Simulation summary

hydroxylated m-HfO2(-111) with 2.3 terminal and 2.3 bridging OH per nm², reaction O-H* + SiH4 → O-SiH3* + H2 (first ligand exchange), periodic cell with a 1.31 nm² cross section / r2SCAN+rVV10 / d(Si–O) of the new bond in the product 1.63 Å
SiO2 (amorphous, OH coverage 4.1 nm⁻²), reaction O-SiH2Me* + H2O → O-SiHMe(OH)* + H2 (co-reactant's ligand exchange; following O-H* + SiH3Me → O-SiH2Me* + H2; the grafted Si is bonded to one O of the surface), periodic cell with a 1.45 nm² cross section / r2SCAN+rVV10 (remark: one patch of a glass that a learned potential made) / d(Si–O) of the new bond in the product 1.65 Å / d(H–O) of the new bond in the product 0.98 Å